Simulation summary

amorphous InGaZnO4, O atom (neighbours In at 2.10 Å (which has 5 O), In at 2.12 Å (5 O), In at 2.13 Å (5 O); 2.85 Å from the defect) at an O vacancy (charge +2; the missing O was bonded to 1 In, 1 Ga and 1 Zn; nearest metals Zn at 2.3 Å, In at 2.6 Å, Ga at 2.7 Å, Zn at 3.2 Å and In at 3.4 Å) by LAK on r²SCAN geometries (remark: such values missed their lab check; a learned potential made the glass) → ¹⁷O quadrupolar coupling constant C_Q 5.32 MHz, EFG asymmetry parameter η 0.58